DFT results

According to N12, VTaGe in Imma, #74 has a formation enthalpy of -0.4 eV atom⁻¹.
At the TM level, InGeCrF<sub>6</sub> in P3, #143 (remark: doubtful: it includes the strain energy of another functional's geometry) shows a formation enthalpy of -2.3 eV atom⁻¹.
According to vdW-DF, MgCN<sub>2</sub> in R-3m, #166 has a formation enthalpy of -0.9 eV atom⁻¹. In the lab, MgCN2 (R-3m) shows a formation enthalpy of -61 kcal/mol (298 K).
At the optB88-vdW level, Sc2HfCu in P4/mmm shows a formation enthalpy of -0.1 eV atom⁻¹.
According to BEEF-vdW, ordered NbAs<sub>0.5</sub>P<sub>0.5</sub> in Imm2, #44 has a formation enthalpy of -0.8 eV atom⁻¹.
At the DFT (LDA) level, Ga<sub>3</sub>B<sub>2</sub>P<sub>5</sub> in Imm2, #44 shows a formation enthalpy of -0.3 eV atom⁻¹.
At the DFT (r2SCAN) level, Ru<sub>2</sub>Mn<sub>2</sub>YLaP<sub>4</sub> in C222, #21 shows a formation enthalpy of -1.0 eV atom⁻¹.
According to DFT (LDA), InPtRhSc in I-4m2, #119 has a formation enthalpy of -0.9 eV atom⁻¹.
According to DFT (r2SCAN), RbMgAuS2 in Cmme has a formation enthalpy of -1.2 eV atom⁻¹.
At the RPA@r2SCAN level, InNiPdTi in F-43m, #216 shows a formation enthalpy of -0.5 eV atom⁻¹.
At the hybrid DFT (HSE06) level, Tl<sub>3</sub>La<sub>3</sub>Se<sub>2</sub>STe<sub>3</sub> in Cm, #8 shows a formation enthalpy of -1.5 eV atom⁻¹.
At the hybrid DFT (HSE06) level, SrPbFeNbO6 in F-43m (remark: not the ground state) shows a formation enthalpy of -2.3 eV atom⁻¹.
According to SevenNet-0 (machine-learned potential), Al<sub>3</sub>CuNiCo in P3m1, #156 has a formation enthalpy of -0.5 eV atom⁻¹.
According to DFT (r2SCAN), RbIrS2 in P-3m1 has a formation enthalpy of -0.8 eV atom⁻¹.
According to DFT (r2SCAN), CsLiAu2F8 in Imm2 has a formation enthalpy of -1.9 eV atom⁻¹.
According to DFT (LDA), NbRb<sub>3</sub>O<sub>4</sub> in Imm2, #44 has a formation enthalpy of -2.5 eV atom⁻¹.
At the DFT (PBEsol) level, B<sub>3</sub>NP<sub>2</sub> in Imm2, #44 shows a formation enthalpy of -0.4 eV atom⁻¹.
According to DFT (PBEsol), SnRbAs in P3m1, #156 has a formation enthalpy of -0.4 eV atom⁻¹.
According to vdW-DF2, ZnCu<sub>3</sub>MnHf in R3m, #160 (remark: not the ground state) has a formation enthalpy of 0.0 eV atom⁻¹.
According to DFT (LDA), MoVTaP<sub>3</sub> in Cm, #8 (remark: doubtful: it includes the strain energy of another functional's geometry) has a formation enthalpy of -0.9 eV atom⁻¹.
According to SevenNet-0 (machine-learned potential), TiTa2C2 in Immm has a formation enthalpy of -0.7 eV atom⁻¹.
According to PET-OMat-S (machine-learned potential), Al<sub>3</sub>Au<sub>5</sub>CuZr<sub>3</sub> in Imm2, #44 has a formation enthalpy of -0.5 eV atom⁻¹.
According to DFT (r2SCAN), GaAgSe<sub>2</sub> in Pmn2<sub>1</sub>, #31 has a formation enthalpy of -0.5 eV atom⁻¹. Measurements on GaAgSe2 (I-42d) find a formation enthalpy of -239.4 kJ/mol (298 K, EMF).
According to LAK, Al<sub>6</sub>PdCa in P4/mmm, #123 has a formation enthalpy of -0.4 eV atom⁻¹.
According to r2SCAN+SOC, Y3C2 in P-3m1 has a formation enthalpy of -0.5 eV atom⁻¹.
At the hybrid DFT (HSE06) level, Y2ZnC in P63/mmc (remark: doubtful: it relaxed to a cell whose proportions differ from the given one's by over 8%) shows a formation enthalpy of -0.3 eV atom⁻¹.
According to MACE-MPA-0+D3(BJ) (machine-learned potential), Bi3S3O2 in I4/mmm has a formation enthalpy of -0.9 eV atom⁻¹.
According to hybrid DFT (HSE06), NaRhF₆ in R-3, no. 148 has a formation enthalpy of -1.8 eV atom⁻¹.
At the hybrid DFT (HSE06) level, Nb<sub>2</sub>WZrN<sub>4</sub> in P3m1, #156 shows a formation enthalpy of -1.0 eV atom⁻¹.
At the hybrid DFT (HSE06) level, Al<sub>4</sub>Sc<sub>5</sub>Y in P4/mmm, #123 shows a formation enthalpy of -0.4 eV atom⁻¹.
At the DFT (PBEsol) level, Al<sub>2</sub>GaInSb<sub>4</sub> in Cm, #8 shows a formation enthalpy of -0.1 eV atom⁻¹.
At the SevenNet-l3i5 (machine-learned potential) level, Tl<sub>2</sub>PdF<sub>6</sub> in Fm-3m, #225 shows a formation enthalpy of -1.7 eV atom⁻¹.